[r²SCAN+rVV10] monoclinic Tl₃AcU₂Te₆ (C2/m): volume = 37.0 Å³ per atom
[r²SCAN+rVV10] monoclinic Ag₂HgSiTeSe₃ (Cm): gap slope with pressure = 81.8 meV/GPa, calculated gap slope with log volume = -3.04 eV, calculated least direct gap slope with log volume = -2.24 eV, hydrostatic bulk modulus = 37.1 GPa
[DFT-r2SCAN] tetragonal NiIr₂Pt (I-4m2): mean interband ε2 from 800 to 2500 nm = 86
[DFT-r2SCAN] tetragonal Y₂AgIn (P4/mmm): resistivity times mean free path along worst axis = 17.5 ×10⁻¹⁶ Ω m²
[r²SCAN+U] monoclinic Li₂FeV(PO₄)₂ (P2₁/m): electron mass (along b) = 6.5 m_e, electron mass (at 7° from a) = 49 m_e
[DFT-r2SCAN] tetragonal distrontium rhodate (Sr₂RhO₄) (I4₁/acd): field gradient Vzz (Sr) = 5.76 ×10²¹ V/m², field gradient's asymmetry (Sr) = 0.91, quadrupole coupling size (Sr) = 42.5 MHz, highest NQR line (Sr) = 6.58 MHz, field gradient Vzz (Rh) = 4.98 ×10²¹ V/m², field gradient's asymmetry (Rh) = 0.02
[DFT-HSE06] monoclinic YbPuGe₂O₇ (C2): calculated band gap = 1.79 eV
[DFT-r2SCAN] triclinic Li₄Bi₂O₅ (P-1): volume = 12.9 Å³ per atom